Computed values

We ran DFT-r2SCAN on intermetallic La2Au4InGa3 [No. 115] and found that its resistivity times mean free path along worst axis is 18.1 ×10⁻¹⁶ Ω m².